Simulation summary

| compound | method | volume [Å³ per atom] |
|---|---|---|
| kesterite CNTSe | PET-OMat-S (machine-learned potential) | 22.6 |